Q: What does r²SCAN+rVV10 give for the band of the bend of CH bonded to two C (the 7th highest in wavenumber of 9 such; one mode per cell) at the reacting site after the step Si-H* + SiPh(OMe)3 → Si-SiPh(OMe)2* + MeOH on H-terminated Si(100)-(2×1) (one H per dimer atom) (in-plane cell area of 1.2 nm²) (remark: the product may have lower forms)?
A: The band position (harmonic approximation) is 871 cm⁻¹ and the harmonic wavenumber ν̃ of the deuterated analogue (D instead of H) is 678 cm⁻¹.

Q: What does rev-vdW-DF2 give for the band of the bend of OH bonded to Si (mixed with the Si-O stretch of OH bonded to Si; the higher in wavenumber of 2 such; one mode per cell) at the reacting site before the step O-HfCl3* + MeNH2 → O-HfCl2(NHMe)* + HCl (earlier: HfCl4 binds at O-H and loses Cl as HCl) on hydroxylated α-cristobalite SiO2(101) (single silanols, 4.9 OH/nm²) (in-plane cell area of 1.6 nm²) (remark: such values missed their lab check in r2SCAN+rVV10)?
A: The band position (harmonic approximation) is 895 cm⁻¹.

Task: estimate the DFT-PBEsol result for the band of the rock of CH3 bonded to C (mixed with the twist of CH2 bonded to C and Zn; the higher in wavenumber of 2 such; one mode per cell) at the reacting site after the step O-H* + ZnEt2 → O-ZnEt* + C2H6 on amorphous InGaZnO4 with 6.9 OH per nm² (1.2 nm² cell) (remark: such values missed their lab check in r2SCAN+rVV10; one small patch, and a learned potential made the glass; the product may have lower forms).
Answer: band position (harmonic approximation) 1201 cm⁻¹

Task: estimate the DFT-PBEsol result for the band of the rock of CH3 bonded to N (the 2nd highest in wavenumber of 3 such; one mode per cell) at the reacting site after the step N-Hf(NH2)(NMe2)2* + NH3 → N-Hf(NH2)2(NMe2)* + HNMe2 (earlier: Hf(NMe2)4 binds at N-H and loses NMe2 as HNMe2, then NH3 replaces the grafted group's NMe2 with NH2, releasing HNMe2) on β-Si3N4(0001) with 6.0 NH2 and 6.0 NH per nm² (1.5 nm² cell) (remark: such values missed their lab check in r2SCAN+rVV10; another conformer than in r2SCAN+rVV10; the product may have lower forms).
Answer: band position (harmonic approximation) 1099 cm⁻¹

Q: What does HSE06 at r²SCAN's lattice give for the complex formed by tungsten at the hafnium position and hydrogen at an interstitial site (W_Hf–H_i) in monoclinic hafnium dioxide (space group P21/c) (charge 0, C1 symmetry, local vibrational mode: the 3rd highest of 3, a bend or wag of H across its bond to W)?
A: The harmonic wavenumber ν̃ is 1070 cm⁻¹.

Task: estimate the DFT-PBEsol result for the band of the symmetric N-C stretch of CH3 bonded to N (4 modes per cell) at the reacting site after the step Ti(NMe2)4 → Ti(NMe2)3* + NMe2* on clean Ru(0001) (in-plane cell area of 1.0 nm²) (remark: such values missed their lab check in r2SCAN+rVV10; the product may have lower forms).
Answer: harmonic band position averaged over modes with intensities as weights 946 cm⁻¹

Task: estimate the DFT-r2SCAN result for the complex formed by a gallium vacancy and hydrogen at an interstitial site (V_Ga–H_i) in CuAu-I ordered GaInAs2 (space group P-4m2) (In and Ga in alternate (001) planes (the real alloy is mostly random), charge -2, Cs symmetry, local vibrational mode: the highest of 3, mainly a stretch of As-H).
Answer: harmonic wavenumber ν̃ 2174 cm⁻¹, harmonic vibrational frequency (64-site supercell, single k-point) 2207 cm⁻¹ and harmonic LVM frequency ω after D-for-H substitution at the defect 1548 cm⁻¹

Task: estimate the DFT-PBEsol result for the band of the Al-O stretch of OH bonded to two Al and Hf (mixed with the Al-O stretch of OH bonded to two Al; one mode per cell) at the reacting site after the step O-H* + O-Hf(OH)3* → (O)2Hf(OH)2* + H2O (earlier: HfCl4 binds at O-H and loses Cl as HCl, then H2O replaces the grafted group's Cl with OH, releasing HCl (three times)) on (0001)-oriented α-Al2O3 with a hydroxylated surface (15.3 bridging OH sites/nm²) (in-plane cell area of 1.4 nm²) (remark: such values missed their lab check in r2SCAN+rVV10; the product may have lower forms; less sure, as it couples to atoms that were held).
Answer: band position (harmonic approximation) 642 cm⁻¹

Task: estimate the HSE06 at r²SCAN's lattice result for the complex formed by sulfur at the nitrogen position and zinc at the gallium position (SN–ZnGa) in wurtzite gallium(III) nitride (charge 0, Cs symmetry, local vibrational mode: the highest of 3, mainly a stretch of Ga-S, in a phonon gap) (remark: its lab check passed, but had no case like this).
Answer: harmonic wavenumber ν̃ 414 cm⁻¹